Calculated properties

At the DD-r2SCANH level, Ba₂CrNbO₆ (Fm-3m, cubic) (remark: not the ground state) shows a computed electronic band gap of 3.5 eV.
At the rVV10 level, Mo₂Se₄SnTe₂ (Cm, monoclinic) shows a ΔHf of -0.2 eV/atom.
According to DFT (r2SCAN), Al₂O₆PbZr (Amm2, orthorhombic) has a ΔHf of -3.0 eV/atom.
According to vdW-DF-cx, PtS₂Se₂Ta (Pm, monoclinic) has a density of states N(E) averaged over approximately EF ± 0.2 eV of 0.526 states/eV per atom.